Simulation summary

- tetragonal ZrWC [No. 132]: LDA DOS near EF (about ±0.4 eV) 0.470 states/eV per atom
- MoFe2Al [I4/mmm]: PBEsol DOS near EF (about ±0.4 eV) 0.712 states/eV per atom, maximum site-projected spin moment 0.981 Bohr magnetons
- tetragonal Mn3CoCu2Al6 [No. 123], at a pressure of 20 GPa: PBEsol DOS near EF (about ±0.4 eV) 0.507 states/eV per atom, near-EF spin polarization -44.61 %, maximum site-projected spin moment 1.692 Bohr magnetons
- ThCoZn4 [Cmcm]: AM05 DOS near EF (about ±0.4 eV) 0.694 states/eV per atom